crystal, theory, remark, result
HfGa3 on Si(001), r2SCAN with HSE06 band edges, this method failed its lab check, electron injection barrier 0.18 eV; hole injection barrier 0.94 eV
orthorhombic barium hydride (100)/cubic barium telluride (100) interface, r2SCAN+rVV10, -, interface separation energy 0.57 J m⁻²; minimum distance across the interface d_min 2.45 Å; interface dipole potential step ΔV 0.61 eV
gold(001)/Al-ended vanadium aluminum carbide (0001) (211 MAX type) stack, r2SCAN+rVV10, this method failed its lab check, work of interfacial separation per unit area 3.35 J m⁻²; W_adh (upper limit 2 × metal surface energy) 2.79 J m⁻²; contact angle θ 0 degrees
molybdenum monoboride/β-Ga2O3(100) Schottky junction, DFT-r2SCAN, -, γ_int 2.50 J m⁻²
monoclinic tantalum diantimonide (20-1)/tetragonal zirconium silicate (110) contact, r2SCAN+rVV10 with HSE06 band edges, this method failed a lab check: a barrier's change between two metals on one substrate, electron injection barrier 1.91 eV; hole injection barrier 4.58 eV
crystalline Mo3NbN4/a-HfO2, DFT-r2SCAN, a learned potential made the glass; this method failed its lab check, "Φ_m,eff 4.050 eV"
I-42d CuBS2(101) on I41/a BaMoO4(101), r2SCAN+rVV10 with HSE06 band edges, -, valence-band offset (film minus the substrate) 2.83 eV; conduction-band offset (film minus the substrate) 0.04 eV
NbTa/a-Al2O3, r2SCAN with HSE06 band edges, a learned potential made the glass; doubtful, hole injection barrier 4.602 eV
tetragonal tin(100)/cubic lithium(110) interface, r2SCAN+rVV10, -, interface separation energy 1.61 J m⁻²; minimum distance across the interface d_min 2.76 Å; work function of the film minus that of the substrate 0.90 eV
"a-SiO2/largely crystalline HfO2 stack with a dipole layer of 50% Gd/50% Sc oxide, 3.6×10¹⁴ cations cm⁻²", DFT-r2SCAN, a learned potential made the glass; this method failed its lab check, "ΔV_T -0.132 V; thickness increment Δt 1.230 Å; energy relative to the crystalline oxide, normalised per cation 0.019 eV"
indium(101)/lanthanum gallate (100) (orthorhombic perovskite type) stack, r2SCAN+rVV10, this method failed a lab check: a work of adhesion's change between two substrates, work of interfacial separation per unit area 0.86 J m⁻²; W_adh (upper limit 2 × metal surface energy) 0.86 J m⁻²
4H-SiC/a-Al0.6Ga0.4O1.5 interface, r2SCAN with hybrid band edges, a learned potential made the glass; this method failed a lab check: barrier for electrons, conduction-band offset (insulator minus the semiconductor) -0.139 eV
CuZn(110)/Hf-ended strontium hafnate (101) (orthorhombic perovskite type) stack, r2SCAN+rVV10, this method failed a lab check: a work of adhesion's change between two substrates, work of interfacial separation per unit area 1.13 J m⁻²; W_adh (upper limit 2 × metal surface energy) 1.13 J m⁻²; contact angle θ 107 degrees
I41/amd CaCrO4(101) on Fm-3m NaBr(100), r2SCAN+rVV10 with HSE06 band edges, -, valence-band offset (film minus the substrate) -1.09 eV; conduction-band offset (film minus the substrate) -2.87 eV
crystalline Mo3AlC4 on amorphous ZrO2 with 4.5 O/nm² between them, r2SCAN with HSE06 band edges, a learned potential made the glass; doubtful, hole injection barrier 3.925 eV
P-3m1 CaMg2N2(0001) on R-3m RbLuO2(0001), r2SCAN+rVV10, -, interface separation energy 0.18 J m⁻²; minimum distance across the interface d_min 3.98 Å; interface dipole potential step ΔV 0.62 eV